First-principles data

La3Ni2O7 (space group Cmcm) was studied in r2SCAN+U (remark: may be too low, without LO-TO splitting), where its maximum phonon wavenumber equals 617 cm^-1.
spinel germanium nitride was studied in r2SCAN, where its maximum phonon wavenumber equals 856 cm^-1, its phonon band centre equals 463 cm^-1, its TD derived from the average phonon frequency equals 889 K, its largest gap in the vibrational density of states (VDOS) equals 12 cm^-1, its zero-point energy equals 86.2 meV atom⁻¹ and its cv at 298 K equals 0.422 J/g·K.
Within r2SCAN+U, Rb2Co(H2P2O7)2·2H2O (space group P-1, #2) is found to have a maximum phonon wavenumber of 3484 cm^-1, a highest zone-center longitudinal optical phonon frequency of 3484 cm^-1, a phonon band centre of 768 cm^-1, a TD derived from the average phonon frequency of 1474 K, a largest gap in the vibrational density of states (VDOS) of 899 cm^-1 and a zero-point energy of 142.9 meV atom⁻¹.
B2 ScCd (space group Pm-3m, #221) was studied in r2SCAN, where its maximum phonon wavenumber equals 219 cm^-1, its phonon band centre equals 130 cm^-1, its TD derived from the average phonon frequency equals 249 K, its largest gap in the vibrational density of states (VDOS) equals 23 cm^-1, its zero-point energy equals 24.2 meV atom⁻¹ and its cv at 298 K equals 0.305 J/g·K.